Relaxed structures from a DFT study of these cases:
- B on C's site with added H near the interface of SiO2 on 4H-SiC(11-20)
- B on C's site near the interface of SiO2 on 4H-SiC(11-20)

They can include metastable forms and reference structures, such as a clean host or a free molecule. Learned potentials proposed many of the starting structures, and made any amorphous part.

A periodic cell (BC79H4O57Si106, charge +1), relaxed in HSE06:
247
Lattice="10.6618 0 0 0 10.0772 0 0.455 0.5969 26.1351" pbc="T T T"
C 8.094 2.103 0.531
Si 2.807 0.151 0.617
C 2.836 2.072 0.565
C 4.555 7.073 0.648
Si 8.115 0.206 0.738
Si 4.572 5.185 0.714
C 10.059 7.214 0.742
Si 6.348 7.613 0.67
C 1.088 9.507 0.747
C 6.415 9.514 0.655
Si 1.03 2.628 0.759
Si 6.326 2.723 0.773
C 0.94 4.523 0.767
C 6.336 4.592 0.822
Si 9.927 5.344 0.778
Si 1.184 7.663 0.88
Si 9.027 2.719 2.127
Si 5.457 0.135 2.179
Si 0.136 0.163 2.214
Si 3.705 2.658 2.169
C 3.693 4.541 2.232
C 7.283 7.098 2.22
Si 3.728 7.704 2.235
Si 9.057 7.761 2.229
C 3.683 9.607 2.185
C 9.027 9.647 2.233
C 0.127 2.046 2.252
C 5.466 2.024 2.258
C 9.035 4.609 2.26
Si 1.921 5.15 2.272
Si 7.259 5.215 2.304
C 1.996 7.019 2.355
Si 2.811 0.156 3.727
C 2.803 2.047 3.724
C 8.144 2.075 3.71
C 1.041 9.596 3.746
C 6.371 9.602 3.727
Si 8.139 0.182 3.752
Si 1.023 2.668 3.775
Si 6.363 2.669 3.771
C 1.029 4.548 3.8
C 6.361 4.559 3.806
Si 4.592 5.187 3.765
Si 9.924 5.199 3.789
C 4.628 7.086 3.756
C 9.93 7.099 3.77
Si 1.048 7.707 3.797
Si 6.393 7.719 3.756
Si 0.148 0.153 5.281
Si 5.479 0.152 5.269
C 0.142 2.042 5.306
C 5.478 2.044 5.305
Si 3.702 2.67 5.268
Si 9.033 2.677 5.271
C 3.705 4.559 5.302
C 9.035 4.562 5.314
Si 1.932 5.188 5.309
Si 7.261 5.192 5.319
C 1.94 7.082 5.312
C 7.271 7.086 5.298
Si 3.715 7.71 5.278
Si 9.039 7.717 5.293
C 3.706 9.598 5.263
C 9.032 9.608 5.284
C 2.817 2.048 6.812
C 8.145 2.046 6.819
Si 1.039 2.668 6.83
Si 6.37 2.668 6.834
C 1.044 4.554 6.841
Si 4.603 5.193 6.83
Si 9.933 5.189 6.832
C 4.604 7.085 6.812
C 9.933 7.085 6.826
Si 1.047 7.71 6.817
Si 6.375 7.709 6.821
C 1.042 9.599 6.818
C 6.374 9.597 6.81
Si 2.82 10.23 6.792
Si 8.146 10.231 6.812
C 6.374 4.557 6.853
Si 3.712 2.68 8.342
C 1.937 7.08 8.333
Si 3.713 7.709 8.333
Si 9.031 7.705 8.344
C 3.711 9.6 8.322
C 9.039 9.593 8.346
Si 0.148 10.23 8.347
Si 5.488 10.224 8.341
C 0.151 2.042 8.374
C 5.487 2.042 8.379
Si 9.04 2.664 8.355
C 9.045 4.55 8.367
C 3.722 4.565 8.377
Si 1.942 5.186 8.358
Si 7.273 5.184 8.372
C 7.265 7.078 8.364
Si 1.022 7.707 9.826
Si 2.814 10.259 9.827
C 8.158 2.031 9.907
C 2.821 2.073 9.875
Si 1.043 2.662 9.906
Si 6.384 2.658 9.911
C 1.057 4.544 9.898
C 6.396 4.546 9.923
Si 4.627 5.193 9.907
Si 9.945 5.178 9.882
C 4.622 7.078 9.868
C 9.911 7.071 9.876
Si 6.388 7.7 9.896
C 1.046 9.598 9.879
C 6.39 9.588 9.881
Si 8.165 10.214 9.877
C 1.917 7.07 11.285
Si 3.659 7.772 11.309
C 3.701 9.637 11.306
Si 3.724 2.641 11.423
Si 9.053 2.646 11.434
C 9.077 4.536 11.432
Si 1.972 5.181 11.404
Si 7.294 5.16 11.449
Si 9.072 7.691 11.424
C 9.068 9.575 11.412
Si 5.486 10.212 11.397
Si 10.845 10.189 11.438
C 5.501 2.033 11.466
C 10.818 2.008 11.475
C 3.762 4.58 11.482
C 7.259 7.053 11.476
C 2.807 1.919 12.893
Si 10.024 5.167 12.915
Si 1.224 7.648 12.888
C 6.407 9.57 12.915
Si 2.872 10.092 12.909
Si 8.158 10.194 12.919
C 8.148 2.023 12.998
Si 1.084 2.62 12.994
Si 6.373 2.62 13.031
C 1.136 4.501 12.962
C 6.442 4.54 13.033
C 10.049 7.049 12.958
Si 6.354 7.682 13.011
C 1.09 9.524 13.015
Si 4.648 5.08 13.082
B 4.158 7.463 13.2
C 2.714 6.853 13.906
C 3.951 9.146 14.15
Si 3.645 2.424 14.417
Si 9.07 2.696 14.442
Si 2.209 5.163 14.374
Si 9.076 7.7 14.393
C 9.062 9.527 14.406
C 5.42 1.892 14.545
C 9.144 4.614 14.479
Si 7.349 5.239 14.526
Si 5.522 10.071 14.482
Si 10.783 10.164 14.508
C 10.811 1.99 14.563
C 3.841 4.29 14.583
C 7.329 7.099 14.562
Si 3.444 7.823 15.284
H 8.54 9.879 15.303
H 2.959 1.888 15.615
O 1.186 5.23 15.658
Si 10.246 5.269 15.826
O 10.108 7.051 15.77
O 6.273 9.41 15.79
O 0.479 2.478 15.912
O 5.554 2.519 15.856
O 6.476 4.885 15.86
O 8.597 2.36 15.992
Si 5.056 4.103 16.009
O 4.802 7.266 16.039
Si 6.357 7.787 16.046
O 0.497 9.513 15.992
O 2.291 7.807 16.413
Si 0.72 8.026 16.559
Si 9.861 2.812 16.93
O 9.874 4.455 17.169
O 4.346 4.477 17.39
O 7.111 7.488 17.45
O 0.447 7.505 18.03
O 9.858 2.105 18.346
Si 4.326 4.385 19.001
Si 7.067 8.115 18.963
O 5.564 8.732 19.039
O 8.373 9.089 19.07
O 2.837 8.227 19.154
O 3.852 2.917 19.387
Si 1.262 7.946 19.384
O 5.829 4.608 19.522
O 3.792 10.503 19.599
O 7.726 2.838 19.711
O 3.336 5.467 19.669
O 0.413 9.274 19.732
Si 9.233 2.312 19.836
Si 4.146 8.961 19.788
O 7.259 7.122 20.204
Si 9.523 9.46 20.174
Si 3.242 1.747 20.285
O 1.636 1.913 20.295
O 1.148 6.719 20.419
O 9.262 0.902 20.583
Si 6.769 3.81 20.566
O 10.14 3.297 20.72
Si 2.324 5.72 20.922
Si 0.927 2.937 21.329
O 4.312 8.55 21.335
O 1.726 4.329 21.421
O 7.671 4.87 21.356
O 9.441 8.572 21.485
O 5.879 3.047 21.64
Si 7.187 6.37 21.634
O 3.666 1.785 21.836
O 3.081 6.398 22.17
O 5.667 6.43 22.162
Si 4.367 7.341 22.409
Si 4.983 2.193 22.658
O 0.937 2.259 22.802
O 8.123 6.93 22.82
Si 8.871 8.349 22.956
O 5.804 0.889 23.074
O 7.814 9.487 23.324
O 4.409 7.936 23.897
Si 7.097 0.668 24.011
O 8.022 2.001 23.953
O 4.571 3.01 23.974
O 10.107 8.296 23.993
O 10.014 3.735 24.068
Si 0.831 3.099 24.179
O 2.206 3.975 24.335
O 7.583 4.54 24.459
Si 8.618 3.273 24.764
Si 3.64 3.673 25.102
Si 3.961 8.353 25.379
Si 10.303 8.986 25.432
O 4.297 5.103 25.536
Si 7.775 5.778 25.516
O 7.458 7.4 25.484
O 0.974 9.947 25.54
O 3.864 9.985 25.478
O 6.432 10.534 25.485
O 9.151 10.115 25.556
O 0.751 2.432 25.651
H 5.997 2.909 25.743
O 9.383 5.638 25.681
O 2.478 7.737 25.695
H 1.918 5.519 26.031

A periodic cell (BC79H5O57Si106, charge +4), relaxed in HSE06:
248
Lattice="10.6618 0 0 0 10.0772 0 0.455 0.5969 26.1351" pbc="T T T"
C 8.125 2.105 0.523
Si 2.826 0.15 0.609
C 2.853 2.067 0.58
C 4.58 7.069 0.645
Si 6.372 7.615 0.65
C 6.44 9.514 0.614
Si 8.143 0.206 0.707
Si 4.598 5.179 0.698
C 10.081 7.212 0.737
C 1.108 9.504 0.742
Si 1.052 2.629 0.761
Si 6.355 2.721 0.755
C 0.966 4.524 0.775
C 6.362 4.59 0.814
Si 9.954 5.345 0.769
Si 1.204 7.662 0.877
Si 5.48 0.142 2.144
Si 9.052 2.723 2.112
Si 0.157 0.167 2.203
Si 3.73 2.661 2.161
C 3.717 4.544 2.232
C 7.305 7.102 2.215
Si 3.752 7.706 2.225
Si 9.08 7.766 2.213
C 3.707 9.609 2.187
C 9.048 9.651 2.224
C 0.15 2.05 2.262
C 5.491 2.029 2.252
C 9.059 4.612 2.261
Si 1.946 5.156 2.268
Si 7.284 5.219 2.287
C 2.019 7.025 2.368
Si 2.835 0.163 3.717
Si 8.163 0.192 3.732
C 2.828 2.053 3.733
C 8.169 2.083 3.713
Si 6.417 7.728 3.735
C 6.395 9.61 3.716
Si 1.049 2.675 3.771
Si 6.389 2.678 3.752
C 1.053 4.556 3.813
C 6.384 4.566 3.804
Si 4.616 5.194 3.751
Si 9.949 5.208 3.778
C 4.651 7.092 3.764
C 9.955 7.108 3.774
Si 1.072 7.715 3.798
C 1.066 9.603 3.756
Si 5.506 0.166 5.242
Si 0.173 0.166 5.274
C 0.167 2.054 5.322
C 5.501 2.055 5.305
Si 3.726 2.68 5.256
Si 9.058 2.691 5.256
C 3.726 4.568 5.309
C 9.058 4.575 5.321
Si 1.954 5.199 5.308
Si 7.286 5.205 5.298
C 1.967 7.094 5.343
C 7.298 7.099 5.296
Si 3.739 7.72 5.269
Si 9.066 7.731 5.281
C 3.734 9.607 5.279
C 9.059 9.62 5.286
Si 2.839 0.169 6.783
Si 8.179 0.174 6.795
C 2.837 2.059 6.826
C 8.169 2.064 6.826
Si 1.06 2.686 6.829
Si 6.397 2.687 6.808
Si 4.624 5.199 6.815
Si 9.955 5.207 6.824
C 4.635 7.094 6.831
C 9.963 7.101 6.84
Si 1.07 7.725 6.834
Si 6.409 7.727 6.797
C 1.071 9.612 6.842
C 6.403 9.612 6.807
C 1.066 4.572 6.867
C 6.395 4.574 6.854
Si 3.729 2.687 8.329
Si 9.06 2.692 8.342
Si 7.298 5.211 8.346
Si 3.731 7.723 8.311
Si 9.082 7.729 8.342
Si 0.183 10.252 8.35
Si 5.515 10.254 8.302
C 0.172 2.064 8.403
C 5.501 2.064 8.379
C 3.729 4.571 8.389
C 9.066 4.578 8.381
Si 1.954 5.201 8.374
C 1.968 7.1 8.405
C 7.306 7.104 8.361
C 3.743 9.608 8.356
C 9.076 9.615 8.36
Si 2.832 10.254 9.82
C 2.833 2.056 9.902
C 8.162 2.068 9.909
Si 1.04 2.689 9.929
Si 6.403 2.709 9.871
C 1.072 4.578 9.947
C 6.401 4.585 9.915
Si 4.636 5.191 9.882
Si 9.954 5.201 9.892
C 4.658 7.086 9.887
C 9.975 7.098 9.914
Si 1.077 7.731 9.905
Si 6.427 7.732 9.85
C 1.084 9.618 9.943
C 6.413 9.62 9.865
Si 8.196 10.258 9.855
Si 5.558 0.283 11.295
Si 3.693 7.739 11.256
Si 3.69 2.658 11.415
Si 9.04 2.694 11.43
C 9.06 4.579 11.448
Si 7.293 5.2 11.418
C 7.308 7.1 11.411
Si 9.111 7.735 11.421
C 9.059 9.619 11.417
C 5.483 2.111 11.463
C 10.809 2.077 11.515
C 3.724 4.591 11.468
Si 1.936 5.199 11.476
C 1.999 7.102 11.521
C 3.79 9.606 11.47
Si 10.833 10.261 11.458
B 4.728 8.901 12.789
C 2.768 2.038 12.924
Si 6.505 7.767 12.888
C 6.322 9.663 12.914
Si 8.167 10.236 12.916
C 8.111 2.046 12.982
Si 6.374 2.673 13.022
C 6.387 4.605 13.009
Si 4.583 4.814 13.045
Si 9.96 5.22 12.96
C 9.98 7.107 12.977
C 1.035 9.612 13.027
Si 2.756 10.261 12.961
Si 1.02 2.718 13.068
C 1.1 4.617 13.05
Si 1.103 7.74 13.068
C 4 9.421 14.082
C 8.982 9.546 14.421
Si 3.575 2.544 14.475
Si 8.999 2.719 14.458
C 9.03 4.607 14.469
Si 7.293 5.285 14.508
C 7.227 7.165 14.473
Si 9.045 7.693 14.47
Si 10.709 10.206 14.53
C 10.746 2.027 14.609
C 5.388 2.067 14.579
C 3.73 4.477 14.633
Si 1.974 5.315 14.603
Si 5.537 10.284 14.568
C 1.988 7.194 14.664
Si 3.438 8.181 15.215
H 8.511 9.944 15.327
H 2.901 2.03 15.685
O 0.943 4.996 15.805
O 6.404 5.043 15.849
O 9.704 6.912 15.79
O 6.234 9.48 15.8
O 5.52 2.682 15.878
Si 10.007 5.28 15.928
O 4.797 7.306 15.94
O 0.478 9.44 15.902
O 8.472 2.311 15.959
O 0.344 2.415 15.988
Si 6.471 7.878 16.017
Si 5.01 4.245 16.06
Si 1.318 8.118 16.301
O 2.814 8.79 16.554
H 4.517 6.85 16.762
Si 9.696 2.768 16.979
O 9.576 4.397 17.205
O 4.33 4.689 17.426
O 7.083 7.482 17.416
O 0.996 7.258 17.601
O 9.73 2.035 18.362
Si 4.41 4.309 19.047
Si 7.056 8.1 18.987
O 5.565 8.726 18.966
O 8.367 9.037 19.059
O 3.861 2.832 19.242
Si 1.378 7.703 19.152
O 2.955 8.043 19.175
O 5.969 4.397 19.397
O 0.381 8.94 19.399
O 3.723 10.423 19.527
O 3.522 5.383 19.814
Si 4.171 8.92 19.791
Si 9.276 2.167 19.929
O 7.731 2.578 19.97
Si 9.621 9.281 20.096
Si 3.255 1.695 20.222
O 1.167 6.471 20.158
O 7.19 7.07 20.183
O 1.657 1.885 20.274
O 9.53 0.726 20.558
Si 6.813 3.724 20.621
O 10.168 3.212 20.752
Si 2.353 5.654 20.922
O 7.696 4.857 21.323
O 4.416 8.556 21.331
Si 0.969 2.88 21.353
O 9.568 8.411 21.423
O 1.78 4.269 21.454
Si 7.15 6.332 21.638
O 5.789 3.177 21.702
O 3.721 1.729 21.756
O 5.618 6.354 22.143
O 2.992 6.503 22.129
Si 4.357 7.332 22.398
Si 4.982 2.167 22.651
O 0.992 2.21 22.827
O 8.073 6.953 22.798
Si 8.927 8.321 22.895
O 5.881 0.895 23.001
O 7.929 9.531 23.211
O 8.066 2.006 23.938
O 4.422 7.917 23.889
Si 7.164 0.658 23.952
O 4.53 2.896 24.002
O 10.129 8.261 23.976
O 10.053 3.733 24.053
Si 0.861 3.083 24.184
O 2.221 3.977 24.355
O 7.61 4.542 24.446
Si 8.654 3.28 24.743
Si 3.652 3.651 25.108
Si 3.983 8.349 25.37
Si 10.329 8.971 25.405
O 6.48 10.49 25.422
O 4.335 5.075 25.528
Si 7.802 5.778 25.502
O 7.486 7.4 25.475
O 1 9.936 25.537
O 3.895 9.981 25.481
O 9.18 10.104 25.536
O 0.767 2.428 25.666
H 6.024 2.884 25.734
O 9.408 5.628 25.68
O 2.506 7.728 25.706
H 1.946 5.515 26.037

A periodic cell (BC79H5O57Si106, charge +4), relaxed in HSE06:
248
Lattice="10.6618 0 0 0 10.0772 0 0.455 0.5969 26.1351" pbc="T T T"
C 8.126 2.109 0.528
Si 2.825 0.155 0.614
C 2.854 2.073 0.585
C 4.578 7.075 0.647
C 6.441 9.518 0.623
Si 8.143 0.21 0.712
Si 4.598 5.185 0.703
C 10.079 7.217 0.74
Si 6.371 7.62 0.657
C 1.106 9.51 0.746
Si 1.054 2.636 0.77
Si 6.356 2.726 0.759
C 0.966 4.53 0.781
C 6.363 4.595 0.818
Si 9.954 5.35 0.773
Si 1.201 7.668 0.883
Si 9.053 2.729 2.117
Si 5.48 0.148 2.151
Si 0.157 0.173 2.208
Si 3.731 2.667 2.167
C 3.717 4.551 2.238
C 7.304 7.108 2.222
Si 3.751 7.713 2.229
Si 9.079 7.772 2.218
C 3.707 9.615 2.193
C 9.048 9.657 2.23
C 5.492 2.035 2.257
C 0.151 2.056 2.27
C 9.059 4.619 2.266
Si 1.946 5.163 2.274
Si 7.283 5.225 2.292
C 2.018 7.032 2.373
Si 2.835 0.17 3.723
Si 8.164 0.199 3.738
C 2.829 2.061 3.739
C 8.169 2.09 3.718
Si 6.416 7.735 3.742
C 6.395 9.617 3.723
Si 1.049 2.683 3.777
Si 6.389 2.685 3.757
C 1.053 4.563 3.819
C 6.384 4.573 3.809
Si 4.616 5.201 3.756
Si 9.949 5.216 3.783
C 4.65 7.1 3.77
C 9.954 7.115 3.78
Si 1.072 7.723 3.805
C 1.066 9.611 3.762
Si 5.506 0.174 5.25
Si 0.173 0.174 5.28
C 0.167 2.062 5.328
C 5.501 2.063 5.308
Si 3.726 2.688 5.261
Si 9.059 2.699 5.261
C 3.726 4.577 5.314
C 9.059 4.584 5.327
Si 1.954 5.208 5.313
Si 7.286 5.213 5.303
C 1.966 7.102 5.35
C 7.297 7.107 5.304
Si 3.738 7.728 5.276
Si 9.066 7.739 5.288
C 3.734 9.616 5.286
C 9.059 9.628 5.294
Si 2.839 0.179 6.791
Si 8.18 0.182 6.803
C 2.837 2.068 6.831
C 8.169 2.073 6.832
Si 1.06 2.695 6.835
Si 6.397 2.696 6.81
Si 4.624 5.209 6.819
Si 9.956 5.216 6.829
C 4.635 7.104 6.839
C 9.962 7.111 6.849
Si 1.07 7.735 6.842
Si 6.409 7.736 6.805
C 1.071 9.622 6.849
C 6.404 9.621 6.817
C 1.066 4.582 6.872
C 6.395 4.583 6.858
Si 3.729 2.697 8.333
Si 9.061 2.701 8.347
Si 7.299 5.222 8.349
Si 3.73 7.734 8.321
Si 5.515 10.264 8.312
C 0.173 2.075 8.408
C 5.501 2.074 8.377
C 3.729 4.582 8.393
C 9.066 4.588 8.388
Si 1.953 5.213 8.379
C 1.967 7.111 8.413
C 7.306 7.115 8.37
Si 9.082 7.739 8.353
C 3.743 9.62 8.365
C 9.076 9.625 8.369
Si 0.184 10.262 8.357
Si 2.832 10.265 9.83
C 2.83 2.068 9.905
C 8.163 2.078 9.915
Si 1.039 2.701 9.932
Si 6.404 2.717 9.864
C 6.401 4.595 9.918
Si 4.636 5.205 9.884
Si 9.955 5.214 9.897
C 4.657 7.099 9.899
C 9.973 7.11 9.927
Si 1.077 7.743 9.915
Si 6.428 7.742 9.862
C 1.083 9.63 9.95
C 6.415 9.628 9.88
Si 8.198 10.266 9.867
C 1.072 4.59 9.952
Si 5.559 0.286 11.311
Si 3.694 7.754 11.271
C 5.481 2.114 11.442
Si 3.69 2.67 11.414
Si 9.04 2.703 11.435
Si 7.298 5.22 11.411
C 7.301 7.119 11.428
Si 9.112 7.746 11.441
C 9.059 9.629 11.43
C 10.809 2.092 11.518
C 3.725 4.604 11.467
C 9.06 4.591 11.456
Si 1.936 5.217 11.48
C 1.999 7.118 11.527
C 3.79 9.62 11.481
Si 10.833 10.273 11.466
B 4.725 8.94 12.819
C 2.765 2.06 12.926
Si 6.491 7.772 12.919
Si 8.173 10.236 12.937
C 8.109 2.049 12.989
Si 6.369 2.674 12.98
C 6.381 4.595 13.001
Si 4.579 4.847 13.039
Si 9.973 5.235 12.963
C 9.986 7.119 12.998
C 1.032 9.63 13.03
C 6.326 9.676 12.967
Si 2.753 10.28 12.979
Si 1.019 2.736 13.069
C 1.105 4.636 13.057
Si 1.111 7.76 13.084
C 3.992 9.473 14.098
Si 7.355 5.266 14.416
C 8.99 9.552 14.445
C 5.381 2.151 14.525
Si 3.567 2.596 14.462
Si 9.008 2.701 14.466
C 9.052 4.585 14.479
C 7.271 7.128 14.451
Si 9.048 7.703 14.502
Si 10.721 10.211 14.545
C 10.758 2.031 14.61
C 3.718 4.524 14.623
Si 1.974 5.37 14.607
Si 5.511 10.363 14.591
C 2.009 7.234 14.662
Si 3.536 8.154 15.232
H 8.492 9.925 15.347
H 2.942 2.102 15.709
O 5.697 2.875 15.735
O 4.786 7.232 15.712
O 0.952 5.015 15.808
O 9.673 6.901 15.82
O 6.369 5.276 15.867
Si 10.021 5.289 15.944
O 0.524 9.464 15.912
O 6.229 9.738 15.914
O 8.494 2.304 15.975
O 0.365 2.431 15.985
Si 4.958 4.323 16.038
Si 6.344 7.058 16.057
Si 1.404 8.16 16.298
O 2.892 8.811 16.554
H 6.062 10.112 16.79
Si 9.723 2.768 16.984
O 9.585 4.396 17.213
O 4.319 4.598 17.44
O 6.989 7.289 17.472
O 1.03 7.284 17.577
O 9.76 2.032 18.364
O 5.594 8.779 18.94
Si 7.024 8.018 18.984
O 8.379 8.896 18.998
Si 4.407 4.278 19.064
Si 1.393 7.689 19.138
O 2.966 8.03 19.198
O 3.877 2.797 19.278
O 5.968 4.396 19.4
O 0.384 8.915 19.408
O 3.731 10.401 19.563
O 3.515 5.346 19.828
Si 4.195 8.897 19.788
Si 9.264 2.128 19.921
O 7.729 2.581 19.936
O 1.163 6.444 20.127
Si 9.598 9.211 20.065
O 7.099 7.062 20.243
Si 3.254 1.67 20.256
O 1.656 1.862 20.294
O 9.445 0.66 20.502
Si 6.815 3.714 20.618
O 10.147 3.142 20.787
Si 2.335 5.637 20.916
O 7.691 4.843 21.337
O 4.477 8.498 21.314
Si 0.961 2.854 21.372
O 9.536 8.369 21.412
O 1.745 4.259 21.458
O 5.792 3.147 21.689
Si 7.12 6.303 21.686
O 3.71 1.714 21.792
O 2.971 6.499 22.119
O 5.596 6.289 22.218
Si 4.349 7.302 22.407
Si 4.985 2.16 22.664
O 0.997 2.193 22.849
O 8.053 6.942 22.827
Si 8.916 8.309 22.896
O 5.88 0.888 23.017
O 7.931 9.529 23.211
O 8.066 2.006 23.944
O 4.395 7.923 23.885
Si 7.169 0.655 23.96
O 4.543 2.91 24.008
O 10.126 8.264 23.972
O 10.056 3.731 24.057
Si 0.863 3.08 24.195
O 2.224 3.975 24.359
O 7.612 4.543 24.452
Si 8.656 3.28 24.748
Si 3.656 3.656 25.113
Si 3.977 8.353 25.371
Si 10.327 8.974 25.404
O 6.481 10.489 25.43
O 4.333 5.081 25.534
Si 7.803 5.782 25.506
O 7.488 7.405 25.484
O 0.996 9.941 25.541
O 3.893 9.986 25.486
O 9.177 10.106 25.54
O 0.766 2.433 25.678
H 6.025 2.887 25.74
O 9.41 5.631 25.684
O 2.501 7.732 25.713
H 1.947 5.52 26.042

A periodic cell (BC79H5O57Si106, charge +3, net moment 1 μB), relaxed in HSE06:
248
Lattice="10.6618 0 0 0 10.0772 0 0.455 0.5969 26.1351" pbc="T T T"
C 8.098 2.097 0.525
Si 2.811 0.149 0.613
C 2.843 2.068 0.558
C 4.562 7.068 0.649
Si 8.119 0.202 0.729
Si 4.578 5.181 0.707
C 10.064 7.208 0.737
Si 6.354 7.609 0.664
C 1.094 9.501 0.744
C 6.418 9.509 0.65
Si 1.037 2.622 0.751
Si 6.33 2.717 0.765
C 0.946 4.517 0.763
C 6.341 4.586 0.817
Si 9.934 5.338 0.768
Si 1.19 7.656 0.874
Si 9.032 2.713 2.115
Si 5.462 0.13 2.173
Si 0.14 0.157 2.206
C 0.133 2.04 2.248
Si 3.712 2.652 2.16
C 3.698 4.535 2.229
C 7.288 7.092 2.219
Si 3.733 7.699 2.231
Si 9.062 7.755 2.221
C 3.688 9.601 2.186
C 9.031 9.641 2.23
C 5.471 2.017 2.255
C 9.04 4.602 2.255
Si 1.927 5.144 2.263
Si 7.265 5.209 2.295
C 2.002 7.013 2.354
Si 2.815 0.149 3.72
Si 8.144 0.176 3.743
C 2.809 2.04 3.722
C 8.15 2.068 3.708
Si 6.398 7.712 3.747
C 1.046 9.589 3.746
C 6.377 9.595 3.728
Si 1.029 2.661 3.765
Si 6.37 2.663 3.762
C 1.034 4.54 3.798
C 6.367 4.551 3.804
Si 4.598 5.179 3.755
Si 9.93 5.192 3.778
C 4.633 7.078 3.759
C 9.936 7.092 3.769
Si 1.053 7.7 3.789
Si 0.153 0.146 5.272
Si 5.485 0.145 5.26
C 0.148 2.034 5.305
C 5.484 2.036 5.305
Si 3.708 2.661 5.257
Si 9.039 2.669 5.259
C 3.71 4.55 5.301
C 9.04 4.554 5.312
Si 1.937 5.18 5.297
Si 7.267 5.184 5.307
C 1.947 7.073 5.314
C 7.277 7.078 5.299
Si 3.719 7.702 5.269
Si 9.044 7.71 5.284
C 3.712 9.589 5.267
C 9.037 9.6 5.285
C 2.822 2.037 6.814
C 8.151 2.038 6.821
Si 1.044 2.659 6.818
Si 6.378 2.66 6.821
C 1.049 4.545 6.84
Si 4.61 5.179 6.816
Si 9.938 5.181 6.82
C 4.613 7.072 6.819
C 9.939 7.076 6.829
Si 1.05 7.702 6.806
Si 6.383 7.702 6.81
C 1.048 9.589 6.822
C 6.379 9.588 6.813
Si 2.823 10.222 6.782
Si 8.152 10.224 6.802
C 6.38 4.548 6.852
Si 3.719 2.664 8.329
Si 9.045 2.657 8.344
Si 1.945 5.174 8.343
C 1.944 7.069 8.339
Si 3.713 7.701 8.313
Si 9.04 7.699 8.335
C 3.718 9.586 8.332
Si 0.152 10.222 8.336
Si 5.496 10.217 8.332
C 0.156 2.032 8.376
C 5.492 2.033 8.382
C 9.05 4.542 8.368
C 3.724 4.55 8.377
Si 7.28 5.176 8.357
C 7.274 7.069 8.367
C 9.045 9.585 8.351
Si 1.026 7.699 9.816
Si 2.812 10.236 9.817
C 2.824 2.048 9.879
C 8.162 2.027 9.913
Si 1.041 2.649 9.896
Si 6.391 2.651 9.899
C 1.06 4.532 9.895
C 6.401 4.54 9.923
Si 4.636 5.169 9.884
Si 9.947 5.169 9.871
C 4.636 7.06 9.888
C 9.921 7.064 9.886
Si 6.405 7.698 9.883
C 1.049 9.586 9.89
C 6.395 9.581 9.888
Si 8.172 10.212 9.87
Si 3.643 7.764 11.246
C 1.93 7.056 11.305
C 3.713 9.615 11.343
Si 3.72 2.601 11.41
Si 9.055 2.647 11.429
C 9.078 4.537 11.436
Si 1.96 5.16 11.39
Si 7.302 5.16 11.431
Si 9.079 7.695 11.419
C 9.067 9.576 11.423
Si 5.503 10.213 11.393
Si 10.842 10.194 11.433
C 5.502 2.027 11.474
C 10.82 2.01 11.481
C 3.752 4.552 11.465
C 7.265 7.054 11.48
C 2.805 1.92 12.904
Si 10.019 5.17 12.914
Si 1.204 7.667 12.886
C 6.406 9.592 12.935
Si 2.85 10.11 12.918
Si 8.168 10.203 12.925
C 8.156 2.028 13.009
Si 1.076 2.624 12.996
Si 6.385 2.592 13.035
C 1.137 4.512 12.961
C 6.449 4.537 13.029
Si 4.649 4.859 13.034
C 10.049 7.053 12.968
Si 6.368 7.72 12.982
C 1.084 9.53 13.027
B 4.09 7.652 13.315
C 2.719 6.911 13.928
C 3.937 9.169 14.19
Si 3.625 2.408 14.439
Si 2.199 5.192 14.354
Si 9.083 7.71 14.4
C 9.057 9.535 14.422
Si 9.074 2.704 14.456
C 9.139 4.627 14.485
Si 7.349 5.242 14.525
Si 5.519 10.094 14.492
Si 10.778 10.175 14.522
C 5.412 1.904 14.57
C 10.815 2.001 14.571
C 3.826 4.289 14.588
C 7.311 7.111 14.558
Si 3.289 7.926 15.314
H 8.548 9.898 15.322
H 2.945 1.886 15.645
O 1.186 5.27 15.642
O 6.446 4.926 15.849
Si 10.245 5.274 15.839
O 10.079 7.062 15.794
O 6.23 9.405 15.813
O 0.485 2.497 15.911
O 5.549 2.531 15.885
O 8.604 2.37 16.002
Si 5.053 4.104 16.022
O 0.5 9.514 16
O 4.749 7.298 16.148
Si 6.457 7.822 16.066
O 2.244 7.8 16.503
Si 0.652 8.042 16.626
H 4.56 6.597 16.81
Si 9.871 2.812 16.951
O 9.887 4.458 17.175
O 4.364 4.668 17.369
O 7.114 7.469 17.473
O 0.388 7.515 18.083
O 9.877 2.091 18.352
Si 4.314 4.417 19.01
Si 7.046 8.127 19.009
O 5.516 8.684 18.996
O 8.338 9.111 19.073
O 2.797 8.257 19.172
O 3.822 2.928 19.256
Si 1.225 7.969 19.441
O 5.825 4.605 19.499
O 3.822 10.521 19.575
O 7.747 2.879 19.66
O 3.329 5.496 19.674
Si 9.238 2.325 19.843
Si 4.127 8.974 19.802
O 0.377 9.301 19.753
Si 3.251 1.776 20.234
O 7.237 7.134 20.23
Si 9.484 9.478 20.201
O 1.646 1.925 20.263
O 1.131 6.726 20.448
Si 6.787 3.82 20.549
O 9.217 0.92 20.596
O 10.156 3.3 20.717
Si 2.316 5.731 20.947
Si 0.943 2.93 21.328
O 7.683 4.883 21.334
O 4.323 8.552 21.334
O 1.744 4.324 21.411
O 9.399 8.566 21.486
O 5.912 3.041 21.614
Si 7.181 6.365 21.662
O 3.687 1.853 21.774
O 3.075 6.416 22.181
O 5.654 6.412 22.161
Si 4.37 7.345 22.422
Si 4.994 2.211 22.64
O 0.957 2.246 22.791
O 8.115 6.923 22.842
Si 8.855 8.348 22.974
O 5.787 0.893 23.063
O 7.791 9.481 23.329
O 8.01 1.996 23.945
O 4.576 3.029 23.95
O 4.427 7.944 23.9
Si 7.079 0.67 24.008
O 10.109 8.299 23.985
O 10.016 3.713 24.051
Si 0.835 3.086 24.174
O 2.207 3.968 24.329
O 7.586 4.535 24.451
Si 8.619 3.265 24.752
Si 3.645 3.674 25.091
Si 3.968 8.352 25.383
Si 10.31 8.984 25.427
O 4.299 5.103 25.531
Si 7.783 5.771 25.51
O 7.468 7.395 25.483
O 0.983 9.941 25.539
O 3.869 9.983 25.478
O 6.426 10.535 25.487
O 0.754 2.424 25.648
O 9.158 10.112 25.552
H 5.994 2.904 25.739
O 9.391 5.625 25.674
O 2.487 7.729 25.693
H 1.925 5.513 26.026
